Calculated properties

Compound	Symmetry	Functional	Heat of formation [eV per atom]
NaReSiO6	P-1	r2SCAN meta-GGA	-2.3